monoclinic Pt3CoSi4 [Cm, #8] by DFT (r2SCAN) -> formation energy -0.65 eV atom⁻¹
monoclinic ordered BiSbSe1.5Te1.5 [Pm, #6] by PBE+rVV10L (remark: doubtful: it includes the strain energy of another functional's geometry) -> formation energy -0.24 eV atom⁻¹
hexagonal IrCu [P-6m2, #187] by MACE-MPA-0 (machine-learned potential) -> formation energy 0.10 eV atom⁻¹
HfZr3S2Se4Te2, sheet by rev-vdW-DF2 -> formation energy -1.24 eV atom⁻¹
pyrite-type PtBi2 by SCAN (remark: doubtful: it includes the strain energy of another functional's geometry) -> formation energy -0.29 eV atom⁻¹
In2Ga3AlP6 [Cm] by DFT (PBEsol) -> formation energy -0.33 eV atom⁻¹
ordered SnMg0.75Cd0.25O2, ultrathin sheet by DFT (PBEsol) -> formation energy -1.54 eV atom⁻¹
rhombohedral Pb4SnS2Se3 [R-3m, #166] by DFT (PBE) -> formation energy -0.53 eV atom⁻¹
Hg2Zn4Se5Te [P3m1] by DFT (r2SCAN) -> formation energy -0.56 eV atom⁻¹
monoclinic PtCu2 [P2_1/m, #11] by DFT (r2SCAN) -> formation energy -0.14 eV atom⁻¹
BaSrCuWO6 [I-4] by TPSS (remark: doubtful: it includes the strain energy of another functional's geometry) -> formation energy -2.26 eV atom⁻¹
orthorhombic RhCo [Pmmn, #59] by SevenNet-0 (machine-learned potential) -> formation energy 0.07 eV atom⁻¹
Pb3ZrTiSnO9 [Pm] by LAK (remark: doubtful: it includes the strain energy of another functional's geometry) -> formation energy -2.43 eV atom⁻¹
rhombohedral TaTiSi2 [R-3m, #166] by DFT (PBE) (remark: doubtful: it includes the strain energy of another functional's geometry) -> formation energy -0.26 eV atom⁻¹
cubic MgAg2 [Fd-3m, #227] by WC -> formation energy -0.11 eV atom⁻¹
orthorhombic HfIrSi2 [Pmn2_1, #31] by DFT (PBEsol) (remark: doubtful: it includes the strain energy of another functional's geometry) -> formation energy -0.70 eV atom⁻¹
epsilon-InSe [P-6m2, #187] by DFT-LDA (remark: doubtful: it includes the strain energy of another functional's geometry) -> formation energy -0.46 eV atom⁻¹ [measured: InSe (phase not stated): formation enthalpy = -28.2 kcal/mol (298 K, combustion calorimetry)]
orthorhombic ordered Sc0.25In0.5Al0.125Ga0.125N [Amm2, #38] by DFT (PBE) (remark: doubtful: the cells may differ in a second way, such as a distortion that only some of them made, so their differences needn't come from the stated change) -> formation energy -0.35 eV atom⁻¹
orthorhombic AuCu2Sn [Ama2, #40] by PBE+rVV10L (remark: doubtful: it includes the strain energy of another functional's geometry) -> formation energy -0.02 eV atom⁻¹
hexagonal WN [P-6m2, #187] by DFT (r2SCAN) (remark: doubtful: it includes the strain energy of another functional's geometry) -> formation energy -0.19 eV atom⁻¹ [measured: formation enthalpy = -24.5 kJ/mol (δ, WC-type, 298 K)]
orthorhombic ZnBi2O6 [Pmn2_1, #31] by DFT (PBE) -> formation energy -0.83 eV atom⁻¹
SnSi5C6 [P31m] by DFT-LDA -> formation energy -0.04 eV atom⁻¹
cubic ordered Ba0.75Sr0.25ZrO3 [Im-3m, #229] by SevenNet-0+D3(BJ) (machine-learned potential) -> formation energy -3.34 eV atom⁻¹
Pd3IrCo12 [P-6m2] by SevenNet-l3i5 (machine-learned potential) -> formation energy 0.05 eV atom⁻¹
ordered AlTe0.5Se0.5, ultrathin sheet by DFT (r2SCAN) -> formation energy -0.63 eV atom⁻¹
rhombohedral ordered Na0.5Li0.5TaO3 [R3, #146] by DFT-LDA (remark: doubtful: it includes the strain energy of another functional's geometry) -> formation energy -2.94 eV atom⁻¹
monoclinic BiSbSeTe2 [C2/m, #12] by optB86b-vdW (remark: doubtful: it includes the strain energy of another functional's geometry) -> formation energy -0.24 eV atom⁻¹
t-ZrO2 by WC (remark: doubtful: it includes the strain energy of another functional's geometry) -> formation energy -3.58 eV atom⁻¹ [measured: ZrO2 (phase not stated): formation enthalpy = -258.2 kcal/mol, or -3.732 eV/atom (298 K)]
alpha-cristobalite SiO2 by PBE+D3 (remark: doubtful: it includes the strain energy of another functional's geometry) -> formation energy -2.87 eV atom⁻¹ [measured: formation enthalpy = -909.5 kJ/mol (α-cristobalite, 298 K)]
Zr2InC MAX phase by SevenNet-l3i5 (machine-learned potential) -> formation energy -0.73 eV atom⁻¹
rutile VO2 by DFT (PBE) (remark: doubtful: it includes the strain energy of another functional's geometry) -> formation energy -2.28 eV atom⁻¹ [measured: formation enthalpy = -713 kJ/mol (tetragonal)]
orthorhombic Mg3InPt4Zn4 [Pmm2, #25] by PET-MAD-S 1.6 (machine-learned potential) -> formation energy -0.63 eV atom⁻¹